Computed values

formula, space group, functional, mass per unit volume [g/cm3], E_coh per atom [eV/atom], DOS at EF [per eV per atom]
KHgAs, #194, DFT (r2SCAN), 5.83, 1.85, 0.03